Computed values

At the HSEsol level, BaZn2AlGa4 (space group Immm, #71) (remark: doubtful: it includes the strain energy of another functional's geometry) shows an enthalpy of mixing ΔH_mix from the Immm end members BaZn2Al5 and BaZn2Ga5 of -8.771 meV/atom.
At the HSE06 level, BaZn2Al4Ga (space group Immm) (remark: doubtful: it includes the strain energy of another functional's geometry) shows an enthalpy of mixing ΔH_mix from the Immm end members BaZn2Al5 and BaZn2Ga5 of 9.081 meV/atom.